DFT results

Formula; Space group; Method; Result
Ni9Pt2Cu; P4/mmm; r2SCAN; "average net Bader charge per Ni atom 0.15 e; average net Bader charge per Pt atom -0.68 e; average net Bader charge per Cu atom 0.03 e"
Cu4GaSn; Cmcm; r2SCAN; "average net Bader charge per Cu atom -0.12 e; average net Bader charge per Ga atom 0.24 e; average net Bader charge per Sn atom 0.24 e"
Pt6CuSn; P4/mmm; r2SCAN; "average net Bader charge per Pt atom -0.29 e; average net Bader charge per Cu atom 0.49 e; average net Bader charge per Sn atom 1.27 e"
La2PdSi3; Fmmm; r2SCAN; "average net Bader charge per La atom 1.52 e; average net Bader charge per Pd atom -1.14 e; average net Bader charge per Si atom -0.64 e"
Ba2AgZn4Al3; P-4m2; r2SCAN; "average net Bader charge per Ba atom 1.20 e; average net Bader charge per Ag atom -0.48 e; average net Bader charge per Zn atom -0.70 e; average net Bader charge per Al atom 0.30 e"
Ce2Pt2Pb; P4/mbm; r2SCAN; "average net Bader charge per Ce atom 1.53 e; average net Bader charge per Pt atom -1.34 e; average net Bader charge per Pb atom -0.39 e"
Mn2AuI8; C2/m; r2SCAN+U+rVV10; "average net Bader charge per Mn atom 1.20 e; average net Bader charge per Au atom 0.15 e; average net Bader charge per I atom -0.32 e"
SrCa2Ni; Cmcm; r2SCAN+rVV10; "average net Bader charge per Sr atom 0.98 e; average net Bader charge per Ca atom 0.80 e; average net Bader charge per Ni atom -2.58 e"